crystal & case & method & remark & result \\
\hline
bare amorphous HfO2 & O atom (in CH3O; bonded to C, and to Hf of the surface) of reacted MeOH (split into CH3O (on Hf) and H (on O)), coverage 0.84 per nm² & PBEsol ΔSCF on r²SCAN+rVV10 geometries & not checked against measurements; one small patch, and a learned potential made the glass; other products may be lower & core-level O 1s binding-energy shift (relative to O bonded to H and C in gaseous MeOH) -3.00 eV \\
α-cristobalite SiO$_{2}$(101) surface with 4.9 Cl atoms per nm² & C atom (in CH3; bonded to 3 H, and to Si of the surface) of reacted GaMe3 (split into C2H6ClGa (with Cl from the slab, with no bond to the surface) and CH3 (on Si)), adsorbed at a surface density of 0.61 × 10¹⁴ per cm² & HSE06 ΔSCF on r²SCAN+rVV10 geometries & not checked against measurements; other products may be lower & core-level C 1s binding-energy shift (relative to C bonded to 3 H and Ga in gaseous GaMe3) 0.07 eV \\